Compound; Space group; System; Method; Remark; Specific surface energy [J/m²]
BaAl(BO₃)F₂(10-12) surface; P-62c; -; r2SCAN+rVV10; -; 0.93
TiPd₅Si(101) surface; P4/mmm; -; r2SCAN meta-GGA; -; 1.77
SrNi₂Pt₃(11-21) surface; P6/mmm; -; r2SCAN meta-GGA; -; 1.64
Hf₃V₂Ga₆(111) surface; Pmmn; -; r2SCAN meta-GGA; -; 1.88
BiCu₈In₇Se₈S₈(100) surface; C2; -; r2SCAN meta-GGA; -; 0.43
Cs₄SrH₆(11-20) surface; R-3c; -; r2SCAN meta-GGA; -; 0.16
Ti₃VMo(31-1) surface; C2/m; -; r2SCAN meta-GGA; -; 2.14
Ga₃SiCN₃(011) surface; Pm; -; r2SCAN meta-GGA; may be polar; 2.11
BaAu₅(10-10) surface; P6/mmm; -; r2SCAN meta-GGA; -; 0.76
ZrTaCo4; F-43m; (311) surface; r2SCAN meta-GGA; -; 2.49
Ti₃Zn₂N(110) surface; P4₁32; -; r2SCAN meta-GGA; -; 2.10
Nb₄AlC₂(131) surface; Cmcm; -; GGA-PBEsol; -; 2.64
LiSnBr₃(02-21) surface; R3c; -; r2SCAN+rVV10; -; 0.22
NaCaAs(001) surface; P4/nmm; -; r2SCAN+rVV10; perhaps lowered by a distortion; 0.44
CaBeO₂(11-22) surface; P3₁21; -; r2SCAN meta-GGA; -; 1.46
Zr₅Sb₃O(0001) surface; P6₃/mcm; -; r2SCAN meta-GGA; -; 1.17